Calculated properties

crystal	system	functional	remark	Mg 2p3/2 relative binding energy (substrate line set to zero) [eV]
clean MgO(100) slab	surface Mg atom (bonded to 5 O, and to O of the adsorbate; 0.1 Å above the adsorbate-free surface's top heavy atom; one of 2 alike) beside reacted acetic acid (split into C2H3O2 (on Mg) and H (on O)), at a coverage of 0.71/nm²	HSE06 ΔSCF on r²SCAN+rVV10 geometries	other products may be lower	0.69